When the (10$\bar{1}$0) facet of intermetallic NbIrIn in P$\bar{6}$2m (6.7 Å slab) is calculated with DFT (r2SCAN), the specific surface energy is 2.2 J/m^2.
We ran DFT-PBEsol on a neutral Fe vacancy in FeZnSn2O6 in R3 (40-atom cell, from the pure elements) and found that its formation energy is 0.1 eV.
We ran r²SCAN+D3(BJ) on neutral H at an interstitial site ($\mathrm{H_{i}}$) in potassium iridium fluoride K$_{2}$IrF$_{6}$ in P$\bar{3}$m1 (27-atom host supercell, chemical potentials taken from the elemental phases) (remark: doubtful: it includes the strain energy of another functional's geometry) and found that its formation energy is -0.2 eV.
We ran DFT-PBEsol on the (110) facet of ruthenium iridium oxide RuIrO$_{4}$ in I4$_{1}$md (4.5 Å slab) and found that its D(E) averaged from about 0.2 eV below to about 0.2 eV above E$_{F}$ is 0.862 states/eV per atom.
When a neutral vacant Mn site ($\mathrm{Va_{Mn}}$) in lithium manganese fluoride Li$_{2}$MnF$_{5}$ in C2/c (32-atom host supercell, chemical potentials taken from the elemental phases) is calculated with DFT-PBEsol, the formation energy is 5.3 eV.
We ran DFT (r2SCAN) on a (110)-oriented slab of intermetallic Ta$_{2}$AuAl (around 8 angstroms thick, outermost aluminum swapped out for tin) and found that its D(E) averaged from about 0.2 eV below to about 0.2 eV above E$_{F}$ is 0.527 states/eV per atom.
When a neutral vacant As site ($\mathrm{Va_{As}}$) (5-fold site) in Ca$_{2}$Cu$_{4}$GeAs$_{3}$ in P$\bar{4}$m2 (30-atom host supercell, chemical potentials taken from the elemental phases) is calculated with r²SCAN+D3(BJ), the formation energy is 3.2 eV.
We ran DFT (LDA) on B replacing Zn in tetragonal ZnHgSe2 in P-4m2 (1/8 substitution) (remark: doubtful: it includes the strain energy of another functional's geometry) and found that its substitution energy E$_{sub}$ is 2.4 eV.